Calculated properties

DFT (PBEsol) gives an atomically thin sheet of boron nitride (in-plane ε_xx = ε_yy = +2.4%) a CBM depth below vacuum of 1.5 eV.
DFT (PBEsol) predicts that an atomically thin sheet of GaAsP2 (uniaxial ε = +0.75% along the shortest lattice translation) (remark: doubtful) has a CBM depth below vacuum of 5.2 eV.
r²SCAN+rVV10 gives an atomically thin sheet of BiSb3S6 (at the lattice parameters of BiSb3Se6) (remark: doubtful) a CBM depth below vacuum of 5.4 eV.
HSEsol gives an atomically thin sheet of Y2Sb4Te9 (at the lattice parameters of Bi2Sb4Te9) a CBM depth below vacuum of 4.1 eV.